Computed values

amorphous indium-gallium oxide (2:1 In:Ga), In atom (with a share of the trapped electrons; neighbours O at 2.11, 2.14, 2.29, 2.37 and 2.38 Å; nearest metal In at 2.89 Å; 1.94 Å from the defect) at an O vacancy (charge 0; the missing O was bonded to 3 In; nearest metals In at 1.6 Å, In at 1.9 Å, In at 2.3 Å, In at 3.3 Å and In at 3.5 Å) | r2SCAN meta-GGA (remark: not checked against measurements; a learned potential made the glass; with the core hole its sign may differ) | initial-state indium 1s core-electron binding energy minus its mean value in the film without defects: 0.12 eV | In 1s BE shift (initial state only, same atom, defective minus pristine): 0.47 eV